Computed values

Crystal & Space group & Case & Theory & Result \\
\hline
alpha-Al2O3 & - & Tc(Al), charge +1, spin 3/2, about C3 symmetry, nucleus: Al with 6 O at 1.82 to 2.01 Å, 2.86 Å from the atom with the most spin, mean of 3 alike & DD-PBE0 on HSE06 geometries & e²qQ/h of ²⁷Al -2.61 MHz; local spin population from Voronoi analysis 0.003 electrons \\
wurtzite AlN & P63mc & Zr(Al)-N(i) associate, charge +1, spin 1/2, about C1 symmetry, nucleus: Al with 4 N at 1.86 to 1.91 Å, 2.42 Å from the atom with the most spin & DFT-HSE06 & e²qQ/h of ²⁷Al 11.8 MHz; asymmetry of the EFG tensor 0.38; local spin population from Voronoi analysis 0.021 electrons; integrated s spin density inside the atomic PAW sphere 0.004 electrons; integrated p spin density inside the atomic PAW sphere 0.008 electrons; d-projected spin magnetization within the atom's PAW sphere 0.009 electrons \\